DFT results

When a Mg-for-In substitution (Mg_In) in ordered In0.25Al0.75P [P-43m] is calculated with the study of a defect (r2SCAN, against HSE06's band edges), the defect's formation energy in mid-gap, under the growth that favours it is 0.55 eV. We ran the study of a defect (r2SCAN, against HSE06's band edges) on Sc in an interstitial position (Sc_i) in YBiO3 [R3c] and found that its defect's formation energy in mid-gap, under the growth that favours it is 3.79 eV and its interstitial's formation energy in mid-gap, from its element is -2.59 eV. When interstitial S in LiNbO3-type ZnSnO3 [R3c] is calculated with the study of a defect (r2SCAN, against HSE06's band edges), the defect's formation energy in mid-gap, under the growth that favours it is 1.22 eV and the interstitial's formation energy in mid-gap, from its element is 0.67 eV. When a N-for-S substitution (N_S) in Ag2CdSiTeS3 [Cm] is calculated with the study of a defect (r2SCAN, against HSE06's band edges), the defect's formation energy in mid-gap, under the growth that favours it is 2.49 eV. We ran the study of a defect (r2SCAN, against HSE06's band edges) on Sb on Al's site in Sr2Al2O5 [Ima2] and found that its defect's formation energy in mid-gap, under the growth that favours it is 0.76 eV. When Na in an interstitial position (Na_i) in ordered Ta0.5Nb0.5O2 [C2/m] is calculated with the study of a defect (r2SCAN, against HSE06's band edges), the defect's formation energy in mid-gap, under the growth that favours it is 1.34 eV and the interstitial's formation energy in mid-gap, from its element is -0.59 eV. We ran the study of a defect (r2SCAN+rVV10, against HSE06's band edges) on a Sb-for-Te substitution (Sb_Te) in ordered Mg0.5Hg0.5Te [R3m] and found that its defect's formation energy in mid-gap, under the growth that favours it is 0.92 eV. When interstitial Cu in CaBi2O6 [P-31m] is calculated with the study of a defect (r2SCAN, against HSE06's band edges), the defect's formation energy in mid-gap, under the growth that favours it is -0.01 eV and the interstitial's formation energy in mid-gap, from its element is -1.80 eV. We ran the study of a defect (r2SCAN, against HSE06's band edges) on Mn in an interstitial position (Mn_i) in strontium orthostannate [Cmce] and found that its defect's formation energy in mid-gap, under the growth that favours it is 1.41 eV and its interstitial's formation energy in mid-gap, from its element is 0.34 eV. We ran the study of a defect (r2SCAN+rVV10, against HSE06's band edges) on Cu in an interstitial position (Cu_i) in TiGeTe6 [C2/m] and found that its defect's formation energy in mid-gap, under the growth that favours it is 0.65 eV and its interstitial's formation energy in mid-gap, from its element is 0.42 eV. When Na in an interstitial position (Na_i) in CuHg2InSe4 [Cm] is calculated with the study of a defect (r2SCAN+rVV10, against HSE06's band edges), the defect's formation energy in mid-gap, under the growth that favours it is 0.27 eV and the interstitial's formation energy in mid-gap, from its element is -1.63 eV. When a Mg-for-In substitution (Mg_In) in wurtzite indium(III) phosphide [P63mc] is calculated with the study of a defect (r2SCAN, against HSE06's band edges), the defect's formation energy in mid-gap, under the growth that favours it is 0.47 eV.